DFT results

crystal & case & functional & remark & decades of uptake selectivity, oxidised Co over SiO2, at 150 °C \\
\hline
wurtzite CoO(0001) with 5.7 bridging OH per nm² (a model of cobalt's native oxide) versus amorphous SiO2 with 4.1 OH per nm² & initial uptake of tricarbonyl(trimethylenemethane)ruthenium after the inhibitor acetylacetone (enol) (100 Pa; a full layer wherever it stays), P_prec = 10 Pa & transition-state theory on optB88-vdW//r2SCAN+rVV10 (no better than guessing on published processes) & r2SCAN+rVV10 missed its lab check on sticking probabilities; first steps on ideal surfaces, not a film's selectivity; one patch of a glass that a learned potential made; the reference surface relaxed to a lower form; the slab has a lower form; this approach missed its lab check on selectivity; this method nearly closes the oxide's gap; uptake on oxidised Co is rough & -21.0 \\